Simulation summary

harmonic transition-state theory on r2SCAN+rVV10//rev-vdW-DF2 predicts that the reaction Rh(acac)(cod)* → Rh(CH3C(O)CHC(CH2)O)(cod)* + H* on Rh(100) (acac: acetylacetonate, cod: 1,5-cyclooctadiene) (remark: the same calculation in rev-vdW-DF2 missed its lab check on barriers) has a log10 of the forward rate constant in s⁻¹ at 200 °C of 8.8, a log10 of the forward rate constant in s⁻¹ at 300 °C of 9.4, a log10 of the forward rate constant in s⁻¹ at 400 °C of 9.9 and a reactive sticking coefficient at 300 °C (log10) of 0.0.